Compound; Case; Method; Remark; Result
three-Ga-backed N dangling-bond trap near SiO2 on polar-face GaN; 1.0 Å into the GaN from interface 2, the N face, (000-1), of GaN against SiO2, total charge 0, reaction: N• + H2 → N-H + H; r2SCAN + transition-state theory with a kT/h prefactor; "one path at one site in one model; the reactants have a lower arrangement; not checked against measurements"; "log10(kf/s⁻¹) with zero-point energy correction at 125 °C 9.2; log10(kf/s⁻¹) with zero-point energy correction at 400 °C 11.0"
single O vacancy near where noncrystalline Al2O3 meets the (11-20) face of ZnO; 2.1 Å into the amorphous Al2O3 from interface 1, total charge +1, reaction: H in the O vacancy → the vacancy + H on a nearby anion; HISS + transition-state theory with a kT/h prefactor; "one path at one site in one model; an end point may not be fully relaxed; not checked against measurements"; "log10(kf/s⁻¹) with zero-point energy correction at 125 °C -23.9; log10(kf/s⁻¹) with zero-point energy correction at 400 °C -8.6"
near-interface V_O, SiO2 on Si-strained Si0.75Ge0.25(001); 2.0 Å into the amorphous SiO2 from interface 1, total charge 0, reaction: Si-Si + H2 → Si-H + H-Si; HSE06 + transition-state theory with a kT/h prefactor; "one path at one site in one model; may include a change elsewhere in the stack; the reactants have a lower arrangement; not checked against measurements"; "log10(kf/s⁻¹) with zero-point energy correction at 125 °C -10.0; log10(kf/s⁻¹) with zero-point energy correction at 400 °C -0.4"
oxygen vacancy near the Al2O3/Si(001) interface; 0.2 Å into the amorphous Al2O3 from interface 1, the upper (001) face of Si against Al2O3, total charge 0, reaction: among the atoms of the O vacancy + H2, a step that breaks Si-Si, Al-O, O-Al, O-Al and H-H and forms Si-H, Si-H, Si-H and Al-H; HSE06 + transition-state theory with a kT/h prefactor; "one path at one site in one model; a more direct path may be much lower; not checked against measurements"; "log10(kf/s⁻¹) with zero-point energy correction at 125 °C -9.2; log10(kf/s⁻¹) with zero-point energy correction at 400 °C 0.1; zero-point-corrected log10 of the reverse reaction rate in s⁻¹ at 125 °C -1.0; zero-point-corrected log10 of the reverse reaction rate in s⁻¹ at 400 °C 4.9"
near-interface V_O in a HfO2/SiO2/Si(001) heterostructure; 0.4 Å into the amorphous SiO2 from interface 3, the second interface of SiO2 with HfO2, total charge +1, reaction: H in the O vacancy → the vacancy + H on a nearby anion; r2SCAN + transition-state theory with a kT/h prefactor; "one path at one site in one model; not checked against measurements"; "log10(kf/s⁻¹) with zero-point energy correction at 125 °C -11.7; log10(kf/s⁻¹) with zero-point energy correction at 400 °C -1.4; zero-point-corrected log10 of the reverse reaction rate in s⁻¹ at 125 °C 3.8; zero-point-corrected log10 of the reverse reaction rate in s⁻¹ at 400 °C 7.8"
trivalent Si center back-bonded to two Si atoms and one O atom near the Si(001)/SiO2 interface; 1.2 Å into the Si from interface 1, total charge 0, reaction: Si-H → H in one of that atom's back bonds; r2SCAN + transition-state theory with a kT/h prefactor; "one path at one site in one model; the same calculation in HSE06 missed its lab check"; "log10(kf/s⁻¹) with zero-point energy correction at 125 °C -11.7; log10(kf/s⁻¹) with zero-point energy correction at 400 °C -1.4"
three-Ga-backed N dangling-bond trap near SiO2 on polar-face Al0.25Ga0.75N; 0.9 Å into the Al0.25Ga0.75N from interface 2, the N face, (000-1), of Al0.25Ga0.75N against SiO2, total charge 0, reaction: N• + H2 → N-H + H; HSE06 + transition-state theory with a kT/h prefactor; "one path at one site in one model; a route with other bond changes is lower; a higher saddle may be missing; not checked against measurements"; "log10(kf/s⁻¹) with zero-point energy correction at 125 °C -1.6; log10(kf/s⁻¹) with zero-point energy correction at 400 °C 4.5; zero-point-corrected log10 of the reverse reaction rate in s⁻¹ at 125 °C -6.7; zero-point-corrected log10 of the reverse reaction rate in s⁻¹ at 400 °C 1.5"
O vacancy near the interface of amorphous Al2O3 on cubic bixbyite In2O3(001); 1.9 Å into the amorphous Al2O3 from interface 1, total charge +1, reaction: H in the O vacancy → the vacancy + H on a nearby anion; r2SCAN + transition-state theory with a kT/h prefactor; "one path at one site in one model; not checked against measurements"; "log10(kf/s⁻¹) with zero-point energy correction at 125 °C -15.0; log10(kf/s⁻¹) with zero-point energy correction at 400 °C -3.3"